First-principles data

binary-encounter-Bethe (BEB) theory on G0W0 levels//ωB97X-D3(BJ) run on gaseous TaF4(OSiMe3), name: tetrafluoro(trimethylsiloxo)tantalum (remark: not checked against measurements) finished: electron-impact ionization rate constant (Maxwellian EEDF, Te = 2 eV) = 1.6e-16 m³/s, electron-impact ionization rate constant (Maxwellian EEDF, Te = 3 eV) = 2e-15 m³/s, electron-impact ionization rate constant (Maxwellian EEDF, Te = 5 eV) = 1.8e-14 m³/s, electron-impact ionization rate constant (Maxwellian EEDF, Te = 10 eV) = 1.2e-13 m³/s
DFT (PBEsol) run on Al3Ta (#139), D022 structure, in tension along [111], other stresses relaxed (remark: the same calculation in r2SCAN missed its lab check; in r2SCAN an instability sets in before the peak) finished: ideal strength in tension (first peak of the true stress vs. strain curve) = 21.8 GPa